DFT results

formula	case	functional	remark	0 K thermochemical limit for the reaction [eV]
gas-phase dissociative electron attachment e⁻ + TiF4(PMe3) → TiF3(PMe3) + F⁻	-	ωB97M-V//ωB97X-D3(BJ)	not checked against measurements	1.85
gas-phase dissociative electron attachment e⁻ + CF3CF=CHF → CHF=CF⁻ + CF3	parent molecule: (Z)-1,2,3,3,3-pentafluoropropene	PBE0-D3(BJ)//ωB97X-D3(BJ)	not checked against measurements	2.71